{"compound": "tetragonal Ca6MoO8", "space_group": "I4/mmm", "method": "r2SCAN+U", "electron effective mass m* [m0]": 3.00}
{"compound": "C21H16NOP", "space_group": "P-1", "method": "r2SCAN+rVV10", "electron effective mass m* [m0]": 26.00}
{"compound": "monoclinic Ti(SO4)2·2H2O", "space_group": "P21/c", "method": "r2SCAN+rVV10", "electron effective mass m* [m0]": 9.50}
{"compound": "monoclinic Cm5Ru2O12", "space_group": "C2/m", "method": "r2SCAN", "electron effective mass m* [m0]": 4.80}
{"compound": "Cs2TlTiOF5", "space_group": "I4mm", "method": "r2SCAN", "electron effective mass m* [m0]": 47.00}
{"compound": "trigonal Li2UCl6", "space_group": "P-31m", "method": "r2SCAN+U", "electron effective mass m* [m0]": 14.00}
{"compound": "monoclinic LiMn2P3O10", "space_group": "P21/m", "method": "r2SCAN+U", "electron effective mass m* [m0]": 0.52}
{"compound": "monoclinic Sc2IBr2", "space_group": "C2/m", "method": "r2SCAN+rVV10", "electron effective mass m* [m0]": 1.80}
{"compound": "rhombohedral chromium germanium telluride", "space_group": "R-3", "method": "r2SCAN+rVV10", "electron effective mass m* [m0]": 0.43}
{"compound": "monoclinic Cs2Ag2US4", "space_group": "C2/m", "method": "r2SCAN+rVV10", "electron effective mass m* [m0]": 3.50}
{"compound": "tetragonal NiAlTeO6", "space_group": "P42nm", "method": "r2SCAN+U", "electron effective mass m* [m0]": 3.80}
{"compound": "SrScH5", "space_group": "C2/c", "method": "r2SCAN", "electron effective mass m* [m0]": 1.90}
{"compound": "triclinic C9H20O4S2", "space_group": "P-1", "method": "r2SCAN+rVV10", "electron effective mass m* [m0]": 1.00}
{"compound": "monoclinic Na4GaCl5", "space_group": "C2/m", "method": "r2SCAN", "electron effective mass m* [m0]": 2.10}
{"compound": "Li4RhF7", "space_group": "F-43m", "method": "r2SCAN", "electron effective mass m* [m0]": 1.80}
{"compound": "triclinic KAgBr6", "space_group": "P-1", "method": "r2SCAN+rVV10", "electron effective mass m* [m0]": 0.36}
{"compound": "triclinic Sn2H3CPO3Cl2", "space_group": "P-1", "method": "r2SCAN+rVV10", "electron effective mass m* [m0]": 1.20}
{"compound": "tetragonal Ba4Hf3S10", "space_group": "I4/mmm", "method": "r2SCAN+rVV10", "electron effective mass m* [m0]": 0.29}
{"compound": "Zn2CrTa2O8", "space_group": "C2/c", "method": "r2SCAN+U", "electron effective mass m* [m0]": 4.20}
{"compound": "orthorhombic YMgAlSe4", "space_group": "Imma", "method": "r2SCAN+rVV10", "electron effective mass m* [m0]": 0.27}
{"compound": "orthorhombic lead aluminate", "space_group": "Ama2", "method": "r2SCAN", "electron effective mass m* [m0]": 1.00}
{"compound": "orthorhombic La4As2S9", "space_group": "Pbcn", "method": "r2SCAN+rVV10", "electron effective mass m* [m0]": 2.70}
{"compound": "cubic CoAl2S4", "space_group": "Fd-3m", "method": "r2SCAN", "electron effective mass m* [m0]": 1.50}
{"compound": "monoclinic CaLaCrSnO6", "space_group": "Pc", "method": "r2SCAN+U", "electron effective mass m* [m0]": 1.10}